{"compound": "B1 Cu1 O2", "space_group": "R-3m", "method": "r²SCAN+rVV10", "ρ [g/cc]": 5.92, "formation energy ΔEcp relative to the most competing phases [meV per atom]": 684, "E_coh [eV/atom]": 5.21}
{"compound": "YPd4AuAl2", "space_group": "I4/mmm", "method": "DFT-r2SCAN", "ρ [g/cc]": 9.89, "formation energy ΔEcp relative to the most competing phases [meV per atom]": -1, "E_coh [eV/atom]": 4.81, "density of states at the Fermi energy [per eV per atom]": 0.21}
{"compound": "Pb1 S2 Sn1", "space_group": "Pmc2₁", "method": "r²SCAN+rVV10", "ρ [g/cc]": 6.42, "formation energy ΔEcp relative to the most competing phases [meV per atom]": -2, "E_coh [eV/atom]": 3.78, "experimental value": "Pb1 S2 Sn1 (teallite, Pnma): density = 6.36 g/cm³"}
{"compound": "Co2 P1", "space_group": "P4/nmm", "method": "r²SCAN+rVV10", "ρ [g/cc]": 7.67, "formation energy ΔEcp relative to the most competing phases [meV per atom]": 92, "E_coh [eV/atom]": 4.88, "density of states at the Fermi energy [per eV per atom]": 0.36, "experimental value": "Co2 P1 (Pnma): density = 7.55 g/cm³ (theoretical density)"}